First-principles data

* MgTi4N5 in Immm, (010) surface: RPBE *CO adsorption energy ΔE from RPBE -0.29 eV
* Cr1 Cu1 O6 Te1 in Pnn2, (110) facet: r2SCAN+U work function 6.78 eV
* Cd1 Te3 Zn2 in Cc: an optimally tuned hybrid with spin-orbit coupling computed energy gap 2.05 eV
* Bi2 In5 Te1 in Cm, (001) facet: RPBE (remark: relaxed again to a volume 11% larger than its try's) *CO adsorption energy ΔE from RPBE -0.01 eV, *COOH adsorption energy ΔE from RPBE 0.35 eV, RPBE adsorption energy difference (CO minus COOH) -0.35 eV
* C3 Cr2 V2 in C2/m: DFT-r2SCAN largest local moment 1.39 μB, saturation magnetisation μ_0M_s 0.00 T, absolute spin polarisation at the Fermi level 0.00 %, min(E_non-FM) − EFM -46 meV per magnetic atom
* Au1 Ta2 in P42/mnm: DFT-r2SCAN B0 219 GPa
* Ge1 O8 Pb6 in F-43m: DFT-HSE06 computed energy gap 3.10 eV
* N32 Ta15 W1 Zn8 in Cm: DFT-r2SCAN shear modulus G 88 GPa, Young's modulus (Y) 229 GPa
* Sb4Se3S3 in Pmc21, neutral Sb vacancy: r2SCAN+rVV10 change in total supercell magnetisation on introducing a vacancy 1 μB
* As2 Ni2 O8 Sr1 in I41cd, (112) facet: r2SCAN+U (remark: perhaps lowered by a distortion) γ_surf 1.11 J/m²
* In1 Pb1 Te2 in R-3m, (10-14) facet: r2SCAN+rVV10 work function 4.36 eV
* Ga1 O6 Sc3 in R-3, non-spin-polarized: DFT-r2SCAN formation energy from the elements -3.40 eV per atom
* C2 Ta1 V2 in R-3m, (01-18) facet: DFT (LDA) work function 4.08 eV
* Al3 B1 C3 in P63cm, neutral V_Al: DFT-r2SCAN change in total supercell magnetisation on introducing a vacancy 1 μB
* tetragonal Sr2ZnMoO6: the study of doping limits (r2SCAN, against HSE06's band edges) upper limit of the Fermi level under n-type doping, measured down from the CBM -0.23 eV, VBM-referenced Fermi energy at the hole-doping limit 1.82 eV
* Pd2 Ta3 in I4/mmm: DFT-PBEsol V/N 16.4 Å3/atom
* O13 Pb4 Te1 Ti3 in R3m: DFT-r2SCAN net magnetic moment μ 0.00 μ_B/atom
* AlIrO4 in P21/c: DFT-r2SCAN shear modulus G 129 GPa, Young's modulus (Y) 330 GPa
* α-SrSiO3 in C2/c, (10-1) surface, against: InP: G0W0 from r2SCAN, with the vacuum from r2SCAN IP (G0W0) 9.15 eV, depth of the G0W0 quasiparticle conduction band edge below the vacuum level 1.31 eV
* Y3CuGe3 in C2/m: DFT-r2SCAN shear modulus G 60 GPa, Young's modulus (Y) 146 GPa
* O3 Ti1 Tl2 in Pnma: DFT-r2SCAN formation energy from the elements -1.99 eV per atom
* hexagonal close-packed osmium: DFT-r2SCAN net magnetic moment μ 0.00 μ_B/atom
* Ru1 Sn4 Tl1 in Cmcm: r2SCAN+rVV10 formation energy from the elements 0.05 eV per atom
* Bi8 In2 O1 Pd30 in P4/mmm, non-spin-polarized: DFT-r2SCAN formation energy from the elements -0.27 eV per atom